{"compound": "amorphous MoO3 with 4.1 OH per nm² (a model of molybdenum's native oxide), carrying the product of Ru(dmbd)(CO)3 → Ru(dmbd)(CO)2* + CO", "system": "H2 adsorbed, 1.46 nm² cell, gas at 10 Pa", "method": "transition-state theory on optB88-vdW//r2SCAN+rVV10", "remark": "not checked against measurements; one patch of a glass that a learned potential made; the precursor's own reaction is doubtful", "log10 of the equilibrium fractional coverage by the intact molecule, ignoring reactions (250 °C)": -11.8}
{"compound": "clean TiN(100) surface", "system": "MoCl5 adsorbed on a full inhibitor layer of CF3C2H4SH (bound by CF3C2H4SH → C3H4SF3* + ½ H2; 5.6 per nm²), less one molecule per cell,, surface cell area 1.78 nm², p = 10 Pa", "method": "transition-state theory on r2SCAN+rVV10", "remark": "not checked against measurements; its electronic state is in doubt; with estimated vibrations", "log10 of the equilibrium fractional coverage by the intact molecule, ignoring reactions (400 °C)": -9.4}
{"compound": "Co native oxide surface model: wurtzite CoO(0001), 5.7 OH/nm², all bridging", "system": "bis(ethylcyclopentadienyl)ruthenium adsorbed on a full inhibitor layer of (dimethylamino)trimethylsilane (bound by SiMe3(NMe2) + H* → SiC3H9* + C2H7N; 2.8 per nm²), surface cell area 1.40 nm², p = 10 Pa", "method": "transition-state theory on r2SCAN+rVV10", "remark": "not checked against measurements; with estimated vibrations", "log10 of the equilibrium fractional coverage by the intact molecule, ignoring reactions (250 °C)": -9.5}
{"compound": "Si0.5Ge0.5(100)-2×1 surface with one hydrogen atom bonded to each end of every dimer", "system": "tricarbonyl(2,3-dimethylbutadiene)ruthenium adsorbed, surface cell area 1.22 nm², p = 10 Pa", "method": "transition-state theory on rev-vdW-DF2//r2SCAN+rVV10", "remark": "not checked against measurements; one random arrangement of the alloy", "log10 of the equilibrium fractional coverage by the intact molecule, ignoring reactions (250 °C)": -9.9}
{"compound": "aminated (001) surface of monoclinic HfO2 with bridging NH2 and OH densities of 3.8 and 3.8 nm⁻², respectively", "system": "HfCl4 adsorbed on a full inhibitor layer of aniline (bound by aniline + NH2* → C6H6N* + NH3; 3.8 per nm²), surface cell area 1.06 nm², p = 10 Pa", "method": "transition-state theory on r2SCAN+rVV10", "remark": "not checked against measurements; the slab has a lower form; with estimated vibrations", "log10 of the equilibrium fractional coverage by the intact molecule, ignoring reactions (250 °C)": -5.4}
{"compound": "clean Cu(111)", "system": "HfCl4 adsorbed on a full inhibitor layer of isopropanol (bound by iPrOH → C3H7O* + ½ H2; 3.4 per nm²), surface cell area 1.48 nm², p = 10 Pa", "method": "transition-state theory on rev-vdW-DF2//r2SCAN+rVV10", "remark": "not checked against measurements; the adsorbed precursor has a lower state, perhaps behind a barrier; with estimated vibrations", "log10 of the equilibrium fractional coverage by the intact molecule, ignoring reactions (250 °C)": -9.9}
{"compound": "clean Ru(0001)", "system": "tetrakis(dimethylamido)hafnium adsorbed on a full inhibitor layer of p-toluidine (bound by toluidine → C7H8N* + ½ H2; 1.9 per nm²), less one molecule per cell,, surface cell area 1.57 nm², p = 10 Pa", "method": "transition-state theory on r2SCAN+rVV10", "remark": "not checked against measurements; with estimated vibrations", "log10 of the equilibrium fractional coverage by the intact molecule, ignoring reactions (250 °C)": 0.0}
{"compound": "β-Si3N4(0001) with 6.0 OH and 6.0 NH per nm², carrying the product of O-H* + Mo(MeCp)(CO)2(NO) → O-Mo(CO)2(NO)* + MeCpH", "system": "H2 adsorbed, surface cell area 1.50 nm², p = 10 Pa", "method": "transition-state theory on rev-vdW-DF2//r2SCAN+rVV10", "remark": "not checked against measurements; the precursor's own reaction is doubtful; the slab has a lower form", "log10 of the equilibrium fractional coverage by the intact molecule, ignoring reactions (250 °C)": -9.4}
{"compound": "amorphous SiO2 with 4.1×10¹⁴ OH/cm²", "system": "TiI4 adsorbed on a full inhibitor layer of (dimethylamino)trimethylsilane (bound by SiMe3(NMe2) + H* → SiC3H9* + C2H7N; 2.8 per nm²), less one molecule per cell,, surface cell area 1.45 nm², p = 10 Pa", "method": "transition-state theory on ωB97M-V//r2SCAN+rVV10", "remark": "not checked against measurements; one patch of a glass that a learned potential made; the slab has a lower form; with estimated vibrations", "log10 of the equilibrium fractional coverage by the intact molecule, ignoring reactions (400 °C)": -9.6}
{"compound": "amorphous Al2O3 with 7.2×10¹⁴ OH/cm²", "system": "bis(acetylacetonato)dioxomolybdenum adsorbed on a full inhibitor layer of acetic acid (bound by AcOH + OH* → C2H3O2* + H2O; 5.4 per nm²), less one molecule per cell,, surface cell area 1.11 nm², p = 10 Pa", "method": "transition-state theory on HSE06-D3(BJ)//r2SCAN+rVV10", "remark": "not checked against measurements; one patch of a glass that a learned potential made; the reference layer relaxed to a lower form; the slab has a lower form; with estimated vibrations", "log10 of the equilibrium fractional coverage by the intact molecule, ignoring reactions (250 °C)": -3.9}
{"compound": "clean Rh(111)", "system": "bis(ethylcyclopentadienyl)ruthenium adsorbed, surface cell area 0.99 nm², p = 10 Pa", "method": "transition-state theory on r2SCAN+rVV10", "remark": "crowded by its periodic images; r2SCAN+rVV10's magnetism here may be an artefact; the adsorbed molecule has a nearly broken bond", "log10 of the equilibrium fractional coverage by the intact molecule, ignoring reactions (250 °C)": 0.0}
{"compound": "W(110)-(2×1)-O (0.5 ML, threefold hollow sites)", "system": "HfCl4 adsorbed on a full inhibitor layer of butanethiol (bound by BuSH → C4H9S* + ½ H2; 5.3 per nm²), surface cell area 1.70 nm², p = 10 Pa", "method": "transition-state theory on r2SCAN+rVV10", "remark": "not checked against measurements; with estimated vibrations", "log10 of the equilibrium fractional coverage by the intact molecule, ignoring reactions (250 °C)": -9.5}
{"compound": "Si(100)-(2×1) surface with one OH and one H per dimer and all OH groups aligned on one side of the row", "system": "MoOCl4 adsorbed, surface cell area 1.18 nm², p = 10 Pa", "method": "transition-state theory on r2SCAN+rVV10", "remark": "not checked against measurements; an electron probably moves on adsorption", "log10 of the equilibrium fractional coverage by the intact molecule, ignoring reactions (250 °C)": -1.3}
{"compound": "AlN(0001), with NH2 on three in four of the top Al atoms and NH3 on the rest, carrying the product of N-H* + MoOF4 → N-MoOF3* + HF", "system": "H2 adsorbed, 1.00 nm² cell, gas at 10 Pa", "method": "transition-state theory on r2SCAN+rVV10", "remark": "not checked against measurements; the polar slab has an unscreened field; the precursor's own reaction is doubtful; the reference surface relaxed to a lower form", "log10 of the equilibrium fractional coverage by the intact molecule, ignoring reactions (250 °C)": -7.6}
{"compound": "amorphous WO3 with 4.1 OH per nm² (a model of tungsten's native oxide)", "system": "MoCl5 adsorbed on a full inhibitor layer of trimethoxy(propyl)silane (bound by Si(nPr)(OMe)3 + H* → SiC5H13O2* + CH4O; 2.0 per nm²), less one molecule per cell,, 1.46 nm² cell, gas at 10 Pa", "method": "transition-state theory on r2SCAN+rVV10", "remark": "not checked against measurements; one patch of a glass that a learned potential made; with estimated vibrations", "log10 of the equilibrium fractional coverage by the intact molecule, ignoring reactions (400 °C)": -6.9}
{"compound": "bare cubic TaN(100), distorted", "system": "HfCl4 adsorbed on a full inhibitor layer of acetic acid (bound by AcOH → C2H3O2* + ½ H2; 5.2 per nm²), less one molecule per cell,, 1.54 nm² cell, gas at 10 Pa", "method": "transition-state theory on optB88-vdW//r2SCAN+rVV10", "remark": "not checked against measurements; its electronic state is in doubt; the ideal slab's distortion is peculiar to this cell; with estimated vibrations", "log10 of the equilibrium fractional coverage by the intact molecule, ignoring reactions (250 °C)": 0.0}